{"formula": "C at an interstitial site near the interface between (112̄0)-oriented 4H-SiC and its SiO₂ overlayer", "case": "4.7 Å into the amorphous SiO2 from interface 1, bonded to 2 O + 1 Si at charge +2, bonded to 1 O + 2 Si at charge -2", "xc": "HSE06 hybrid DFT", "remark": "one site in one model; includes a wider rearrangement of the stack; the defect moves or rebonds away from this site; not converged with the cell's size; its depth differs with its charge; this method missed its lab check", "disproportionation energy U_eff for 2 D^q → D^(q+1) + D^(q−1), q = 0 [eV]": 1.93}